{"compound": "Sb2STe2", "space_group": "P2/m, no. 10", "system": "-1% axial strain in the [010] direction", "method": "HSE06+D3", "onset of strong absorption (10 per μm) [eV]": 1.159, "reflectance at 589 nm [%]": 56.71, "refractive index at 589 nm": 5.266, "extinction coefficient at 589 nm": 3.066, "refractive index at 193 nm": 1.153, "extinction coefficient at 193 nm": 1.795}
{"compound": "CsKTeF6", "space_group": "P312, no. 149", "method": "HSE06 hybrid DFT", "onset of strong absorption (10 per μm) [eV]": 5.535, "reflectance at 589 nm [%]": 3.591, "refractive index at 589 nm": 1.468, "extinction coefficient at 589 nm": 0.000, "refractive index at 193 nm": 0.905, "extinction coefficient at 193 nm": 1.269}
{"compound": "Lu2O3", "space_group": "Cmcm, no. 63", "system": "(010)-plane biaxial strain: -3%, cell clamped out of plane", "method": "HSE06 hybrid DFT", "onset of strong absorption (10 per μm) [eV]": 5.288, "reflectance at 589 nm [%]": 11.91, "refractive index at 589 nm": 2.054, "extinction coefficient at 589 nm": 0.000, "refractive index at 193 nm": 2.408, "extinction coefficient at 193 nm": 0.248, "experimental value": "unstrained Lu2O3 (C, Ia-3): refractive index = 1.927 (at 589 nm)"}
{"compound": "TaCoSi", "space_group": "F-43m, no. 216", "method": "TASK", "onset of strong absorption (10 per μm) [eV]": 2.295, "reflectance at 589 nm [%]": 46.20, "refractive index at 589 nm": 5.241, "extinction coefficient at 589 nm": 0.146, "refractive index at 193 nm": 2.178, "extinction coefficient at 193 nm": 2.652}